First-principles data

rVV10 predicts that CoI$_{3}$ (C2/m, no. 12) has a calculated minimum direct band gap of 0.644 eV.

DFT-LDA gives the (110) surface of RhAg3Zn4 (P4/mmm) (10.8 Å film) a workfunction of 4.53 eV.

r²SCAN gives 21R-SiC a calculated maximum gap around the Fermi energy of 2.222 eV and a calculated electronic gap between occupied and empty levels of 2.222 eV. In experiments on it, the band gap is 2.86 eV (21R, 4.2 K, indirect, exciton gap (exciton binding energy not added)).

r2SCAN+SOC gives CaRh$_{2}$Si$_{2}$(1 0 0) (I4/mmm, no. 139) (d$_{slab}$ = 8.1 Å) (remark: doubtful: it includes the strain energy of another functional's geometry) a surface formation energy of 1.78 J m-2.